DFT results

Formula, Space group, Functional, Bulk resistivity at room temperature [μΩ-cm]
tetragonal LuSbTe, P4/nmm, DFT-PBEsol, 21
tetragonal Li4Mg2AlSi, P-4m2, DFT-PBEsol, 13